Calculated properties

compound  space group  system  functional  remark  surface formation energy [J/m²]
Ti2TaNb3  P-1  (001) surface, 13.8 Å film  r2SCAN+D3(BJ)-ATM  -  2.50
UWC2  Pnma  (001) surface, 5.5 Å film  DFT-PBEsol  -  3.44
Ca2 O3 Zn1  #71  (010) surface plane, 14.0 Å thick  DFT-PBEsol  -  0.62
BaAu2SnS4  I222  (010) surface, 3.8 Å film  DFT-PBEsol  -  0.19
Ti2Te3  C2/m  (010) surface, 5.6 Å film  HSE12s  doubtful: it includes the strain energy of another functional's geometry  0.62
Au6 Ba1 Sr2  #191  (10-10) surface plane, 14.2 Å thick  DFT-PBEsol  -  0.84
Ag5 Sc1 Y4  #123  (110) surface plane, 9.9 Å thick  DFT-HSE06  doubtful: it includes the strain energy of another functional's geometry  1.08
Na1 Se1  #194  (11-20) surface plane, 9.3 Å thick  HISS  doubtful: it includes the strain energy of another functional's geometry  0.35
Fe2 O6 Sr1 Zr1  #31  (010) surface plane, 11.0 Å thick  DFT-r2SCAN  not the ground state; doubtful: it includes the strain energy of another functional's geometry  0.94
C1 Zr2  #166  (10-11) surface plane, 11.3 Å thick  DFT-r2SCAN  -  2.26
Mg2ZnS2Se  Cmc21  (100) surface, 17.9 Å film  TM  doubtful: it includes the strain energy of another functional's geometry  0.65
Ag5 Al1  #164  (11-20) surface plane, 8.7 Å thick  DFT-HSE06  doubtful: it includes the strain energy of another functional's geometry  0.93
TaNb3Mo  P-1  (010) surface, 10.3 Å film  MACE-MPA-0 (machine-learned potential)  -  2.29
Hf1 Sc1 Sn1  #129  (100) surface plane, 6.3 Å thick  r2SCAN+SOC  doubtful: it includes the strain energy of another functional's geometry  1.67
Co1 Fe6 Pd5  #71  (001) surface plane, 5.6 Å thick  EAM (force field)  -  1.69
Ga1 Sb1  #166  (11-20) surface plane, 8.7 Å thick  DFT-r2SCAN  -  0.59